Computed values

Q: What does vdW-DF3-opt2 give for Ba2Al (space group C2/m)?
A: The net magnetization is 0.00 μB per atom.

Q: What does r2SCAN+rVV10 give for CsNaSn2Sb2 (space group R3m, #160)?
A: The lattice thermal conductivity κ_a at room temperature from r2SCAN BTE calculations is 1.21 W/(m K), the lattice thermal cond. κ_latt ∥ b (T = 300 K, r2SCAN, Boltzmann eq.) is 1.21 W/(m K), the κ_L,c(300 K) from DFT (r2SCAN) + phonon BTE is 0.72 W/(m K), the phonon MFP at 50% of cumulative κ_L at room temperature from the Boltzmann transport equation with r2SCAN is 11.7 nm, the isotope-pure κ_ph at room temperature, averaged over directions (BTE, r2SCAN) is 1.05 W/(m K) and the four-phonon contribution to the total scattering rate of heat-carrying phonons at room temperature (BTE, r2SCAN) is 14.8 %.